{"compound": "m-HfO2(-111) bearing 2.3 nm⁻² terminal and 2.3 nm⁻² bridging OH, then with Cl substituted for OH at 3.1 nm⁻²", "system": "recoil ejection of HfCl from the surface, one trajectory at a recoil energy of 24.47 eV, collective outward-normal kick to HfCl including bridging ligands, 6 Hf-O, 1 Hf-Cl and 1 Cl-Hf surface bonds, Hf 2.51 Å below the highest atom, 1.31 nm² cell, 0 K, departing species defined as the kicked atoms and any ligands hanging on them, excluding any that split off", "method": "r2SCAN molecular dynamics", "magnetic moment within the departing fragment's atomic spheres (at 11.8 fs) [μB]": 0.00, "magnetic moment within the departing fragment's atomic spheres (at 22.3 fs) [μB]": 0.00, "magnetic moment within the departing fragment's atomic spheres (at 35.8 fs) [μB]": 0.00, "magnetic moment within the departing fragment's atomic spheres (at 47.8 fs) [μB]": 0.00, "magnetic moment within the departing fragment's atomic spheres (at 62.8 fs) [μB]": 0.00, "magnetic moment within the departing fragment's atomic spheres (at 77.8 fs) [μB]": 0.00}